Computed values

formula & system & theory & remark & spin-up RA product [fΩ m²] & spin-down resistance-area product [fΩ m²] \\
\hline
Ni at the Σ9 (114)[1-10] symmetric tilt grain boundary in fcc Rh & replacing Rh, 3.26 solute atoms per nm² & PBEsol + Landauer transport & the same calculation in r2SCAN missed its lab check on pure metals' clean boundaries; what a magnetic solute adds depends strongly on the functional; the functionals differ on the solute's moment; may not be converged; its magnetic state is unsure & 0.844 & 0.841 \\